Ga2Al2NP3 (Fmm2) by GFN1-xTB (tight binding) → volume 19.3 Å³ per atom
D022 Mn3Ga by PET-OMat-S (machine-learned potential) → volume 12.4 Å³ per atom
BaSrHf2O6 (Fm-3m), -1% equibiaxial strain in (111) by PET-MAD-S 1.6 (machine-learned potential) → volume 14.1 Å³ per atom
SrPbGe2O6 (P4/mmm) by MACE-MPA-0 (machine-learned potential) → volume 11.7 Å³ per atom